First-principles data

formula; space group; case; experimental value; theory; result
ilmenite-type LiNbO3; R-3; -; -; Boltzmann equation in r2SCAN; "coherence fraction κC/(κP + κC) at 300 K from r2SCAN BTE calculations 19.11 %; lattice thermal conductivity anisotropy κ_max/κ_min at 300 K (dispersion-corrected r2SCAN) 1.36; lattice thermal conductivity along the least conductive direction at 300 K (dispersion-corrected r2SCAN) 2.36 W/(m K); r2SCAN+vdW average phonon linewidth-to-frequency ratio at 300 K 7.4 %; mean lattice contribution to the thermal conductivity at 300 K in r2SCAN (r2SCAN+vdW for layered and chain materials) 2.93 W/(m K)"
α-BiB3O6; C2; -; -; r²SCAN; E_form -2.29 eV/atom
Li2RuO3; C2/m; (131) surface; -; r²SCAN; surface formation energy 1.04 J m⁻²
LaWO4Cl; Pnma; -; -; r²SCAN; net magnetic moment μ 0.00 μB per atom
FeZrF6 (01-12); R-3; -; -; r²SCAN; ionization potential 4.92 eV
RbCO2N4; C2/c; -; -; HSE; E_form -0.10 eV/atom
Sc4SbTe3; Cmmm; -; -; a calculation of the electrons' pair interaction (RPA screening on LDA's bands, with Morel-Anderson retardation); Coulomb pseudopotential μ* for a phonon energy of 25 meV 0.11
Cs2Bi8Se13; P21/m; -; -; Meep, on r2SCAN+rVV10 with the gap of HSE06; "extinction ratio of the wire grid at 193 nm 6.5 dB; TM transmittance of the wire-grid polarizer at 193 nm 19 %"
Mn6ZnGeN2; P4/mmm; -; -; r²SCAN; "ρ_calc 6.54 g/cm³; energy above the convex hull of competing phases 0 meV atom⁻¹; cohesive energy Ec 3.81 eV/atom; density of states at the Fermi level 0.36 per eV per atom"
beta′-molybdenum(VI) oxide; P21/c; -; MoO3 (Pnma): refractive index 2.3; r2SCAN+U, of the electrons alone, at long wavelengths; "linear birefringence 0.463; real part of the refractive index 2.330"
CsMgScSe3; Cmcm; -; -; r²SCAN; "ρ_calc 4.11 g/cm³; energy above the convex hull of competing phases 26 meV atom⁻¹; cohesive energy Ec 4.05 eV/atom"
Ni13Zn3; Amm2; -; -; r²SCAN; "ρ_calc 9.13 g/cm³; energy above the convex hull of competing phases 29 meV atom⁻¹; cohesive energy Ec 4.12 eV/atom; density of states at the Fermi level 1.02 per eV per atom"